Calculated properties

* C_B(0,0) C_B(1,1) C_N(-1,-1) C_N(0,0) C_N(1,1) O_N(-1,0) complex in hBN under (+1.7, +1.7)% strain: r²SCAN ΔSCF energy and orbital transition dipole, with a fixed refractive index radiative recombination lifetime 1.92 ns